First-principles data

We ran HSE06 on CoAgAl (space group P3m1) and found that its DOS within ~0.2 eV of E_F is 0.249 states/eV per atom, its degree of spin polarisation around E_F is 10.63 % and its highest spin moment of any atom is 2.368 μ_B. We ran PBEsol on Fe7Ni3 (space group C2/m) (+2% uniaxial strain along [001], other dimensions held) and found that its DOS within ~0.2 eV of E_F is 1.145 states/eV per atom, its degree of spin polarisation around E_F is -21.29 %, its highest spin moment of any atom is 2.437 μ_B, its strain energy is 3.043 meV per atom and its tension-positive uniaxial stress is 4.727 GPa.